CoCu4 in No. 12 by WC (remark: doubtful: it includes the strain energy of another functional's geometry) => ΔEf 0.11 eV/atom
Zn5Se4Te in I-4m2 by PBE => ΔEf -0.64 eV/atom
CsSeO4 in No. 141 by r²SCAN => ΔEf -0.88 eV/atom
Hf2TaNbC4 in No. 12 by PET-OMat-S (machine-learned potential) => ΔEf -0.83 eV/atom
TaNb5Fe7 in No. 160 by PBEsol => ΔEf -0.18 eV/atom
Zn2Cd2Se2STe in No. 25 by PET-MAD-S 1.6 (machine-learned potential) => ΔEf -0.75 eV/atom
ordered Ti0.5Zr0.5O2 in No. 88 by WC => ΔEf -3.40 eV/atom; vs expt.: ZrTiO4 (Pbcn): formation enthalpy = -2024.1 kJ/mol, or -3.4964 eV/atom (298 K)
ordered Sr0.25Ca0.75Si2 in No. 21 by PBE (remark: doubtful: it includes the strain energy of another functional's geometry) => ΔEf -0.40 eV/atom
TaW3CN3 in No. 156 by PBE => ΔEf -0.35 eV/atom
ordered Ge0.5Si0.5O2 in No. 22 by r²SCAN (remark: doubtful: it includes the strain energy of another functional's geometry) => ΔEf -2.35 eV/atom
ordered Hf0.5Zr0.5O2 in No. 59 by PBE => ΔEf -3.41 eV/atom
Pb2LaNbS6 in No. 25 by MACE-MPA-0 (machine-learned potential) => ΔEf -0.89 eV/atom
Sr3CaPd4In2 in No. 1 by LDA => ΔEf -0.73 eV/atom
PtPdSi2 in Pm by SCAN (remark: doubtful: it includes the strain energy of another functional's geometry) => ΔEf -0.72 eV/atom
Sn2Si3GeN8 in Pm by PET-MAD-S 1.6 (machine-learned potential) => ΔEf -0.48 eV/atom
HfTi3S2O6 in No. 12 by SevenNet-l3i5 (machine-learned potential) => ΔEf -2.48 eV/atom
Cs3KPb2O6 in Pm by SevenNet-0 (machine-learned potential) => ΔEf -1.24 eV/atom
Ti2NbCN2 in No. 71 by PBE => ΔEf -1.35 eV/atom
Au4NI in No. 119 by r²SCAN => ΔEf 0.55 eV/atom
MgZnO2 in Cmmm by PBE+D3(BJ) (remark: doubtful: it includes the strain energy of another functional's geometry) => ΔEf -2.06 eV/atom
Ga3Al5Sb2As6 in No. 8 by TPSS (remark: doubtful: it includes the strain energy of another functional's geometry) => ΔEf -0.34 eV/atom
ZrSnS4 in No. 10, ultrathin sheet, 1 layer by optB88-vdW => ΔEf -1.00 eV/atom
V2MoO8, ultrathin sheet by PBE => ΔEf -2.14 eV/atom
InAl2PAs2 in I-4m2 by LDA (remark: doubtful: it includes the strain energy of another functional's geometry) => ΔEf -0.40 eV/atom
BaAg2S2 in No. 164 by PBE (remark: doubtful: it includes the strain energy of another functional's geometry) => ΔEf -0.86 eV/atom
AgRu in No. 187 by PET-OMat-S (machine-learned potential) => ΔEf 0.57 eV/atom
Au2HgSiTe4 in No. 121 by PET-OMAD-S (machine-learned potential) => ΔEf 0.00 eV/atom
TaS2 in R-3m by rVV10 (remark: doubtful: it includes the strain energy of another functional's geometry) => ΔEf -1.12 eV/atom; vs expt.: TaS2 (hexagonal): formation enthalpy = -354 kJ/mol (298 K)
hafnium silicate (HfSiO4) in No. 109 by PBE (remark: doubtful: it includes the strain energy of another functional's geometry) => ΔEf -2.86 eV/atom; vs expt.: HfSiO4 (hafnon (zircon structure), I41/amd): formation enthalpy = -2050.6 kJ/mol, or -3.5422 eV/atom (298 K, drop solution calorimetry)
AgAl3 in No. 12 by SevenNet-0 (machine-learned potential) (remark: doubtful: it relaxed to a cell whose proportions differ from the given one's by over 8%) => ΔEf 0.00 eV/atom
TiNb2CN2 in Imm2 by PBEsol => ΔEf -1.26 eV/atom
Li9BiSb2 in No. 71 by r²SCAN => ΔEf -0.70 eV/atom